Computed values

[G0W0 with spin-orbit coupling] Sr₃GeSe₃S (R3m, #160): calculated band gap = 2.20 eV
[r²SCAN] Ga15RuN16 (Cm): volume = 11.5 Å³/atom
[r²SCAN, from the Fermi surface] AcAl₃ intermetallic (P6₃/mmc, #194): mean plasma frequency = 3.46 eV
[r²SCAN+rVV10] InSbO₄ (P2₁/c, #14): volume = 12.1 Å³/atom
[r²SCAN, from the Fermi surface] Bi₄GaW₄Ta₉Cs (Pmmm, #47): mean plasma frequency = 1.82 eV
[r²SCAN+rVV10] cesium gold fluoride Cs₂AuF (Pnma, #62), (101) surface: surface energy = 0.25 J/m2
[r²SCAN+rVV10] beryllium tungsten nitride BeWN₂ (P6₃mc, #186): magnetic moment = 0.00 μB/atom
[r²SCAN+rVV10] thorium ruthenium phosphide ThRu₂P₂ (Pnma, #62): volume = 16.3 Å³/atom
[r²SCAN] Mn3Bi (Pmmn): formation energy = 0.06 eV/atom
[r²SCAN] zirconium tantalum silicide ZrTaSi₄ (F222, #22): volume = 15.4 Å³/atom
[r²SCAN+U] MnV2(PO4)2 (P21/c), neutral Mn vacancy, Mn-rich: formation energy = 1.58 eV
[HSE] In₉RbAs₈Te₂ (I4̄m2, #119): calculated band gap = 0.54 eV